* pristine platinum (111) surface, one impact of a neutral 4 eV Xe atom, incidence angle 45° from the surface normal, impact parameters 1.30 and 0.93 Å to two top-layer Pt atoms, slab at 0 K, depth measured from the topmost host atom, positive inward: r2SCAN molecular dynamics (remark: one trajectory, not a mean) depth of the projectile (at 160.2 fs) -1.96 Å, depth of the projectile (at 172.2 fs) -1.96 Å, depth of the projectile (at 250.2 fs) -2.59 Å, depth of the projectile (at 286.2 fs) -3.01 Å, depth of the projectile (at 322.2 fs) -3.43 Å, depth of the projectile (at 394.2 fs) -4.25 Å